According to r2SCAN with a full core hole, an O atom (of a hydroxyl; neighbours In at 2.16 Å (which has 6 O), In at 2.25 Å (5 O); H at 0.981 Å; 0.98 Å from the defect) at interstitial H (charge +1; as a hydroxyl; nearest metals In at 2.6 Å, In at 2.6 Å, In at 2.6 Å, In at 2.8 Å and In at 3.4 Å) in amorphous In-Zn-O with In:Zn = 5:1 (broadening = 1 eV, energy calibrated to expt. ZnO peak) (remark: not checked against measurements; a learned potential made the glass) has a peak cross-section of the O K-edge absorption (1st of 3 peaks) of 0.97 Mb, a peak cross-section of the O K-edge absorption (2nd of 3 peaks) of 0.97 Mb and a peak cross-section of the O K-edge absorption (3rd of 3 peaks) of 0.39 Mb.